Q: What does LDA give for the (100) Sc2Co2Si surface in No. 15 (12.7 Å film)?
A: The density of states within about 0.2 eV of the Fermi level is 0.935 states/eV per atom.

Q: What does HSE06 give for Hf2ZrCo3 in No. 123?
A: The density of states within about 0.2 eV of the Fermi level is 0.301 states/eV per atom and the spin polarisation near the Fermi level is 47.44 %.

Task: estimate the PBEsol result for In3PAs2 in No. 164 (remark: doubtful).
Answer: density of states within about 0.2 eV of the Fermi level 0.505 states/eV per atom

Q: What does PBEsol give for the (10-10) Sc3Pd2Ni surface in No. 164 (3.9 Å film) (remark: doubtful: this method may have relaxed the cell to another structure than the given one)?
A: The density of states within about 0.2 eV of the Fermi level is 0.731 states/eV per atom.

Q: What does HSE06 give for the (100) Ni2HfGe2 surface in No. 139 (5.7 Å film) (remark: doubtful)?
A: The density of states within about 0.2 eV of the Fermi level is 0.454 states/eV per atom.

Q: What does r²SCAN give for the (100) surface of Zr3FeCu in C2/m (3.9 Å film)?
A: The density of states within about 0.2 eV of the Fermi level is 1.093 states/eV per atom.

Task: estimate the PBEsol result for the (110) Rb2IrO2F4 surface in No. 12 (5.2 Å film).
Answer: density of states within about 0.2 eV of the Fermi level 0.589 states/eV per atom, spin polarisation near the Fermi level 99.36 % and largest spin moment on one atom 0.336 μB

Task: estimate the PBEsol result for the (110) indium antimonide-IV surface in No. 63 (8.7 Å film) (remark: doubtful: the cells may differ in a second way, such as a distortion that only some of them made, so their differences needn't come from the stated change).
Answer: density of states within about 0.2 eV of the Fermi level 0.389 states/eV per atom

Q: What does rev-vdW-DF2 give for the (110) surface of ThAu2In in Fm-3m (12.5 Å film)?
A: The density of states within about 0.2 eV of the Fermi level is 0.599 states/eV per atom.

Q: What does vdW-DF3-opt1 give for BaMgAu in No. 129?
A: The density of states within about 0.2 eV of the Fermi level is 0.712 states/eV per atom.

Task: estimate the HSE06 result for the (10-10) surface of Y6AlSb2 in P-62m (21.2 Å film).
Answer: density of states within about 0.2 eV of the Fermi level 0.812 states/eV per atom

Task: estimate the PBEsol result for the (10-11) Cu7In6 surface in No. 166 (13.3 Å film).
Answer: density of states within about 0.2 eV of the Fermi level 0.312 states/eV per atom

Q: What does HISS give for the (001) surface of ZrPtSi2 in Cmcm (9.8 Å film)?
A: The density of states within about 0.2 eV of the Fermi level is 0.326 states/eV per atom.

Task: estimate the BEEF-vdW result for the (100) EuCuOSe surface in No. 129 (3.9 Å film).
Answer: density of states within about 0.2 eV of the Fermi level 1.266 states/eV per atom, spin polarisation near the Fermi level 88.04 % and largest spin moment on one atom 6.258 μB

Task: estimate the WC result for the (001) Nb2Sn3 surface in No. 64 (10.6 Å film).
Answer: density of states within about 0.2 eV of the Fermi level 0.673 states/eV per atom

Q: What does SG4 give for the (100) BaInP surface in No. 62 (11.4 Å film)?
A: The density of states within about 0.2 eV of the Fermi level is 0.438 states/eV per atom.